compound; symmetry; method; result
Ba(N₃)Br; P2₁/m, no. 11; r2SCAN meta-GGA; "hole mass along the a-axis 2.7 m_e; m*_h,b 3.8 m_e; out-of-plane hole effective mass (⊥ ab) 16 m_e"
Ba₃Pt₇Cu₂; R3̄m, no. 166; r2SCAN meta-GGA; "plasma energy ħω_p 2.67 eV; r.m.s. Fermi speed 3.69 ×10⁵ m/s; resistivity–mean free path product (ρλ) 27.7 ×10⁻¹⁶ Ω m²; smallest intraband plasma frequency 1.74 eV; largest principal plasma frequency 3.03 eV; resistivity scaling figure of merit ρλ for the best axis 22.4 ×10⁻¹⁶ Ω m²"
VCr2C2; Cmcm; r2SCAN meta-GGA; net spin moment 0.0 μ_B/atom
Sr₂RhIr; Cm, no. 8; r2SCAN+rVV10; "minimum Rh–Ir interatomic distance 2.45 angstrom; minimum Sr–Ir interatomic distance 3.18 angstrom; minimum Sr–Rh interatomic distance 3.18 angstrom"